Formula & Case & Theory & Remark & Integrated IR absorption intensity per cell, polarised along the surface normal [km/mol] \\
\hline
α-cristobalite SiO$_{2}$(101) with a single-silanol density of 4.9 nm⁻² & band of the Si-O stretch of OH bonded to Si (mixed with the bend of OH bonded to Si; motion of the slab's own bonds; 5 modes per cell) at the reacting site before the step O-SiMe3* + MoO2Cl2 → O-MoO2Cl* + SiMe3Cl (earlier: SiMe3(NMe2) binds at O-H and loses NMe2 as HNMe2), cell area 1.6 nm² & DFT-PBEsol & not checked against measurements & 340 \\